- monoclinic ZrO$_2$, nearest-neighbor $\mathrm{Cl_{O}}$–$\mathrm{Nb_{Zr}}$ pair, charge -1, spin 1/2, on the O site with 3 Zr at a mean 2.09 Å, about C1 symmetry, nucleus: Zr with 7 O at 2.11 to 2.31 Å, 3.02 Å from the atom with the most spin: PBEsol on HSE06 geometries (remark: hardly checked against measurements for such a metal; the isotropic part lacks core polarization) anisotropic component (A∥ − A$_{iso}$)/2 of the ⁹¹Zr hyperfine tensor 0.98 MHz
- HfZrO$_4$ (space group Pc), nearest-neighbor $\mathrm{La_{Hf}}$–$\mathrm{H_{i}}$ pair, polar orthorhombic phase, Hf and Zr in alternate (001) planes, charge +1, spin 1/2, about C1 symmetry, nucleus: Zr with 7 O at 2.01 to 2.35 Å, 2.11 Å from the atom with the most spin: PBEsol on HSE06 geometries (remark: a lower, rearranged state exists; the isotropic part lacks core polarization) anisotropic component (A∥ − A$_{iso}$)/2 of the ⁹¹Zr hyperfine tensor 0.64 MHz